Formula & Space group & Case & Functional & Remark & Result \\
\hline
amorphous Ga-Zn oxide (Ga:Zn = 5:1) & - & Ga atom (with a share of the trapped electrons; neighbours O at 1.85 and 1.92 Å; H at 1.63 Å; nearest metal Ga at 2.48 Å; 1.35 Å from the defect) at an O vacancy holding one H (charge -1; as H on metal; the missing O was bonded to 3 Ga; nearest metals Ga at 1.3 Å, Ga at 2.0 Å, Ga at 2.4 Å, Ga at 3.0 Å and Ga at 3.5 Å) & LAK ΔSCF on r2SCAN geometries & not checked against measurements; a learned potential made the glass; metals trap two of the electrons, and in HSE06 such forms are almost never as stable as charge +1; without the cell's charged background, about 0.2 eV higher per unit of positive charge & Ga 2p BE shift vs. mean Ga BE of the defect-free film -0.72 eV \\
surface-bound MoN(CO) on (001)-oriented, Mo/N-terminated beta-phase Mo2N & - & - & r2SCAN+rVV10//rev-vdW-DF2 & the same calculation in rev-vdW-DF2 missed its lab check & formation energy with Mo(s), CH4(g), H2O(g), NH3(g) and H2(g) as reference species 2.36 eV \\
the transition state of the gas-phase ligand exchange SiH2I2 + AlCl3 → SiHClI2 + AlHCl2 & - & singlet path & ωB97X-D3(BJ) & - & magnitude of ν_imag 122 cm-1; internuclear distance R(Si–Al) of the additional bond between the two reactant fragments 2.94 angstrom; Mayer bond order of the additional Si–Al bond between the two reactants 0.13; Hirshfeld charge of the first reactant fragment 0.01 e \\
diamond cubic Si & Fd-3m & interstitial Si, charge -1, spin 1/2, about C2v symmetry, nucleus: Si with 4 Si at 2.35 to 2.37 Å, 2.95 Å from the atom with the most spin, mean of 4 alike & HSE06 & probably depends on the cell's size; sensitive to the k-mesh; the isotropic part lacks core polarization & A_iso(²⁹Si) -94.2 MHz; anisotropic part b of the silicon-29 hyperfine interaction (where A∥ = a + 2b) -2.31 MHz \\
clean W(110) surface & - & C atom (bonded to O and 2 C, and to W of the surface) of intact adsorbed acetone, coverage 0.88 per nm² & r2SCAN ΔSCF on r2SCAN+rVV10 geometries & its lab check passed, but had no case like this & binding energy E_b of the carbon 1s level with respect to the Fermi energy after calibration to one experimental line 285.09 eV \\
gas-phase dissociative electron attachment e⁻ + BCpCl2 → BCl2⁻ + Cp & - & - & B2GP-PLYP-D3(BJ)//ωB97X-D3(BJ) & not checked against measurements & thermodynamic energy threshold E_thr at 0 K 2.42 eV \\
CF2 adsorbed on hydroxylated monoclinic HfO2(001), with 7.6 bridging OH per nm² & - & coverage 0.95 per nm², reacted: split into CF (on Hf and O) and F (on Hf), 1 C-F bond opened & r2SCAN+rVV10 & not checked against measurements; other products may be lower & E_ads for reactive adsorption from the gas phase (negative if exothermic) -2.98 eV \\
gas-phase reaction Si(tBu)4 → Si(tBu)3 + tBu & - & - & a collision-limit estimate on ωB97M(2)//PBE0-D3(BJ) & not checked against measurements & log10(k∞,max/s⁻¹) at 200 °C -10.1; log10(k∞,max/s⁻¹) at 300 °C -4.5; log10(k∞,max/s⁻¹) at 400 °C -0.5 \\
the gas-phase reaction GaCl2(NH2) → GaCl2 + NH2 & - & - & a collision-limit estimate on ωB97M(2)//PBE0-D3(BJ) & not checked against measurements & log10(k∞,max/s⁻¹) at 200 °C -22.6; log10(k∞,max/s⁻¹) at 300 °C -15.5; log10(k∞,max/s⁻¹) at 400 °C -10.6 \\
8-formula-unit perovskite CaTiO3 cell containing 1 Mg and 2 Ta in place of Ti atoms & - & lowest arrangement found, stress-free, space group P1, pseudocubic axes a ≤ b ≤ c & LDA & not checked against measurements & cell parameter a 3.787 angstrom; unit-cell edge length b 3.803 angstrom; c lattice parameter 3.817 angstrom; volume per formula unit 54.94 Å^3; average cation–anion–cation bond angle between linked octahedra 151.2 °; maximum angular distortion of the unit cell from 90° 1.6 ° \\
C in place of one Mo atom 2.3 Å below the stepped Mo(321) surface & - & C relaxes off the site & r2SCAN+rVV10 on rescaled rev-vdW-DF2 geometries & the same calculation in rev-vdW-DF2 missed its lab check on pure metals; a host atom moved far off its site & reaction energy for C substitution on the Mo site, consuming CH4(g) and producing 2 H2(g) and Mo(s) 2.44 eV; E_segr from a like site at 4.0 Å depth to this site (negative if exothermic) -1.70 eV \\
a-In–Ga–Zn–O with cation ratio In:Ga:Zn = 2:1:1 & - & O atom (bonded to 2 In and 1 Zn at 2.00 to 2.12 Å), defect-free, quenched sample 5 & r2SCAN & such values missed their lab check; a learned potential made the glass & ¹⁷O QCC (C_Q) 6.08 MHz; quadrupolar asymmetry parameter η_Q 0.47 \\
low-density non-crystalline InGaZnO4 (mass density 4.75 g/cm³) & - & O atom (bonded to 2 In and 1 Ga at 1.82 to 2.15 Å), defect-free, quenched sample 2 & HSE06 on r2SCAN geometries & such values missed their lab check; a learned potential made the glass & ¹⁷O QCC (C_Q) 5.06 MHz \\
α-Al2O3 & No. 167 & Sb_{Al} defect, net spin 1 μB at charge -1 and 0 μB at charge -2 & HSE06 & such energies were too low in their lab check & vertical photoionization energy for electron emission from charge state -2 2.74 eV; vertical emission energy for radiative hole capture at charge state -2 5.38 eV \\
WCp2H2 adsorbed on bare Cu(111) & - & coverage 1.14 per nm², intact & r2SCAN+rVV10 & - & E_def(surface) 0.16 eV; adsorbate distortion energy 0.27 eV; adsorbate-surface interaction energy relative to the deformed fragments -1.78 eV; E_ads,nl (nonlocal dispersion part of the adsorption energy) -0.73 eV \\
gas-phase conversion of SiH2I2 to SiHClI2 via protonolysis by HCl with release of H2 & - & - & transition-state theory with Eckart tunneling on r2SCAN-D4//ωB97X-D3(BJ) & the same calculation in ωB97M-V missed its lab check on rates & log₁₀ of the second-order rate constant (cm³ molecule⁻¹ s⁻¹) in the infinite-pressure limit at 100 °C -31.9; log₁₀ of the second-order rate constant (cm³ molecule⁻¹ s⁻¹) in the infinite-pressure limit at 200 °C -27.8; log₁₀ of the second-order rate constant (cm³ molecule⁻¹ s⁻¹) in the infinite-pressure limit at 300 °C -25.2; log₁₀ of the second-order rate constant (cm³ molecule⁻¹ s⁻¹) in the infinite-pressure limit at 400 °C -23.2 \\
neutral Si atom interacting with a neutral Kr atom in vacuum & - & lowest electronic state found, head-on collision, by centre-of-mass energy & scalar-relativistic MP2 & not checked against measurements & turning-point distance for a collision energy of 1 eV 2.225 angstrom; turning-point distance for a collision energy of 3 eV 1.938 angstrom; turning-point distance for a collision energy of 10 eV 1.622 angstrom; turning-point distance for a collision energy of 30 eV 1.339 angstrom; turning-point distance for a collision energy of 100 eV 1.019 angstrom; turning-point distance for a collision energy of 300 eV 0.737 angstrom \\
T-phase (P4mm) BaTiO3 (001) layer between two grounded Cr (001) contacts & - & 17 cation planes thick, ending in BaO, bcc Cr strained to fit the film, abrupt single-domain model, polarity named as it started, at the interface that the polarization points away from & r2SCAN+rVV10 & not checked against measurements; the film lost most of its polarization as it relaxed & number of contacts per unit area between film O and electrode Cr atoms 6.4 per nm²; d_min(O_film–Cr_electrode) 1.76 angstrom; interatomic distance averaged over O(film)···Cr(electrode) contacts 1.76 angstrom; number of contacts per unit area between film Ba and electrode Cr atoms 31.8 per nm²; d_min(Ba_film–Cr_electrode) 2.73 angstrom; interatomic distance averaged over Ba(film)···Cr(electrode) contacts 3.46 angstrom \\
freestanding Hf0.5Zr0.5O2 membrane with (100) faces and 6 cation layers, derived from the polar oIII polymorph (Pca2_1) & - & polar axis c, Hf and Zr in alternate planes, with 2 NH3 taken up on each face per 26 Å² cell & one-shot HSE06 on r2SCAN+rVV10 orbitals and geometries & this method missed its lab check; sensitive to the arrangement of H; the k-mesh can miss a band edge & IE from the bulk valence band edge (P⁺ face) 4.89 eV; IP (bulk VBM, P⁻ surface) 5.61 eV \\
amorphous Si3N4 with 4.3 NH2 and 4.3 NH per nm² & - & reaction WF6 → WF5* + F* at a full inhibitor layer of acetylacetone (enol) (bound by Hacac + NH2* → C5H7O2* + NH3; 3.4 per nm²), 1.16 nm² cell, gas at 10 Pa & transition-state theory on r2SCAN+rVV10 & not checked against measurements; from a constrained structure, not a true saddle; its edge-sharing tetrahedra may be unusually reactive; one patch of a glass that a learned potential made; the product can fall back, so it assumes a further step that takes 1 s; the slab has a lower form; with estimated vibrations & base-10 logarithm of the per-site net rate in s⁻¹ at 250 °C, assuming no competing reactions -14.4; base-10 logarithm of the per-site net rate in s⁻¹ at 400 °C, assuming no competing reactions -13.9; base-10 logarithm of the per-site net rate in s⁻¹ at 550 °C, assuming no competing reactions -13.6 \\
gas-phase ion-pair formation e⁻ + Al(vinyl)2 → Al(vinyl)⁺ + C2H3⁻ + e⁻ & - & - & ωB97M-V//ωB97X-D3(BJ) & not checked against measurements & thermodynamic energy threshold E_thr at 0 K 9.21 eV \\
aqueous [CrF3(H2O)3] & - & octahedral, quartet & ωB97M-V/SMD//B3LYP-D4 with 12 explicit outer waters & - & combined IAO charge of all outer-sphere H2O molecules 0.24 e \\
interstitial Sb in a-SiCN:H with 39 at.% H & - & mean over cells' lowest sites & PBEsol on r2SCAN geometries & not checked against measurements; the glass is a bond-switching model; inside a band & (2+/3+) triple donor level above the valence band -0.66 eV; (+/2+) double donor level above the valence band -0.20 eV \\
[In(C3H2O4)(OH)(H2O)3] in water & - & octahedral, singlet, ligand bound by 2 carboxyl O; ligand, in any protonation state: malonate & ωB97M-V/SMD//B3LYP-D4 with 12 explicit outer waters & - & combined IAO charge of all outer-sphere H2O molecules 0.08 e \\
the gas-phase reaction Mo(O)Me4 → Mo(O)Me3 + Me & - & - & a collision-limit estimate on r2SCAN-D4//PBE0-D3(BJ) & not checked against measurements & log10(k∞,max/s⁻¹) at 200 °C 5.1; log10(k∞,max/s⁻¹) at 300 °C 7.5; log10(k∞,max/s⁻¹) at 400 °C 9.3 \\
CH3CHCHC(ads) → CH2CHCHC(ads) + H(ads) on Al-terminated RuAl(100) & - & - & harmonic transition-state theory on optB88-vdW//rev-vdW-DF2 & the same calculation in rev-vdW-DF2 missed its lab check on barriers; the barrier may be too low, as DFT didn't follow the whole path & log₁₀ of the forward rate constant k_f (s⁻¹) at 200 °C 0.7; log₁₀ of the forward rate constant k_f (s⁻¹) at 300 °C 2.8; log₁₀ of the forward rate constant k_f (s⁻¹) at 400 °C 4.3; log10(k_rev/s⁻¹) at 300 °C, per site at unit coverages 4.5 \\
Cu_4/θ-TaN(0001) with 1 ML NH occupying the next N sites & - & lowest form found, unreacted with the surface & RPBE & the same calculation in r2SCAN+rVV10 missed its lab check; an idealized termination & binding energy per atom relative to isolated adatoms (positive = bound) 0.64 eV; detachment energy of one atom to an isolated adatom 0.44 eV; per-atom energy with the bulk metal as zero 1.58 eV; binding energy per atom relative to free atoms (positive = bound) 1.46 eV; energy cost of dividing into two surface-bound clusters with 2 and 2 atoms 0.93 eV \\
MoSe2/H-MoSTe heterobilayer (AbA CbC stacking, Janus layer S–Mo–Te, all listed bottom to top) & - & sites lettered from the bottom, anions in capitals, strained to a common lattice & rev-vdW-DF2 & not checked against measurements; sensitive to the choice of valence shells & ΔE_tot w.r.t. AbA BaB stacking 7.54 meV per unit cell; d_int (distance between the layers' facing atomic planes) 3.045 angstrom \\
OH-terminated amorphous SiO2 (4.1 OH nm⁻²) & - & reaction [C4H7O2]* + HfCp(NMe2)3 → NMe2* + [C4H7O2]Hf(C5H5)(NMe2)2 (HfCp(NMe2)3 = (cyclopentadienyl)tris(dimethylamido)hafnium) at a full inhibitor layer of butanoic acid (bound by nPrCOOH + OH* → C4H7O2* + H2O; 3.4 per nm²), less one molecule per cell,, 1.45 nm² cell & HSE06-D3(BJ)//r2SCAN+rVV10 & not checked against measurements; one patch of a glass that a learned potential made; the by-product is still bonded; the slab has a lower form & energy of the intermediate complex still containing the by-product with respect to the isolated reactants 0.39 eV \\
the reaction SiHF* → SiH* + F* on Co/Si-terminated CoSi(100) & - & - & RPBE//rev-vdW-DF2 & - & activation energy from the adsorbed reactant 0.62 eV \\
the gas-phase ligand exchange IrF6 + Al(C2H5)3 → Ir(C2H5)F5 + Al(C2H5)2F & - & - & ωB97X-D3(BJ) & - & Δ_rS(298 K, 1 bar) 39.2 J/(mol K); zero-point vibrational energy contribution to the heat of reaction 1.3 kJ mol⁻¹ \\
perovskite-phase BaSnO3 & - & (110) film at -2% biaxial strain, space group Imma, pseudocubic axes a ≤ b, single domain at 0 K and fixed strain & LDA & not checked against measurements; functionals give different space groups & effective dielectric constant perpendicular to the film plane over a ±1 MV/cm field range 18.5; induced OOP polarization at a bias field of 1 MV/cm 1.55 μC/cm2; stored energy density at an out-of-plane field of 1 MV/cm 0.77 J/cm³ \\